Simulation summary

H-decorated O vacancy near the interface of amorphous Al2O3 on amorphous InGaZn4O7, 0.1 Å into the a-Al2O3 from interface 1 by r2SCAN (remark: one site in one model; one charge is only metastable; the glass itself may hold the carrier; the passivant doesn't stay bonded at the defect; includes a wider rearrangement of the stack; its depth differs with its charge; the same calculation in HSE06 missed its lab check) → (+2/+1) charge transition level above the VBM of amorphous InGaZn4O7 -0.46 eV